First-principles data

r2SCAN+rVV10 predicts that C8H24As6BiN2RbS12 (space group R-3) has a number of electrons in occupied 2p states per N atom of 2.3, a mean energy of the filled nitrogen 2p states measured from the valence band edge of -7.42 eV, a number of electrons in occupied 1s states per H atom of 0.6, a mean energy of the filled hydrogen 1s states measured from the valence band edge of -6.49 eV, a number of electrons in occupied 3p states per S atom of 4.5 and a mean energy of the filled sulfur 3p states measured from the valence band edge of -2.22 eV.
r2SCAN predicts that Co₄Si (space group I4/m, No. 87) has a Co 3d PDOS at E_F (states/eV/Co atom) of 0.70 and a Si 3p PDOS at E_F (states/eV/Si atom) of 0.25.
r2SCAN gives NiRuRh6 (space group P4/mmm) a B_0 of 274 GPa.
r2SCAN gives SrCu₃Ga₂ (space group Cmcm, No. 63) a size of the Ga NMR quadrupolar coupling C_Q of 14.7 MHz and a position of the highest-frequency peak in the gallium NQR spectrum of 7.83 MHz.